First-principles data

compound; symmetry; case; theory; result
tetragonal MnCo2Ir2ZnGa2; No. 99; -; MACE-MPA-0 (machine-learned potential); bulk modulus K 194 GPa
tetragonal ScTiCo2; No. 123; -; optB86b-vdW; net magnetization 0.22 μB per atom
PtAgCuAl; Pmmm; -0.8% biaxial strain in the (001) plane; PBEsol; atomic volume 14.1 Å^3/atom
Sc2OsCu; P4/mmm; -; PET-OMat-S (machine-learned potential); bulk modulus K 109 GPa
Ge2Sn4Se5Te; P3m1; +3% shear strain between [1-100] and [11-20]; r2SCAN; "strain-induced change in total energy 2.275 meV per atom; shear stress component 0.891 GPa"
orthorhombic RuNi5; No. 38; +3.6% biaxial strain in the (010) plane; r2SCAN; "density of states N(E) averaged over approximately E_F ± 0.2 eV 1.193 states/eV per atom; spin polarization P close to the Fermi level -60.70 %; largest single-site spin moment (m_max) 0.919 μB"
rhombohedral SiCl3; No. 148; -2.4% biaxial strain in the (0001) plane, other dimensions held; HSE12; computed E_g 6.76 eV
monoclinic La3Ru2Ge3; No. 12; +2% biaxial strain in the (010) plane; r2SCAN; "density of states N(E) averaged over approximately E_F ± 0.2 eV 0.440 states/eV per atom; strain-induced change in total energy 7.201 meV per atom; average in-plane normal stress (+ tensile, − compressive) 2.386 GPa"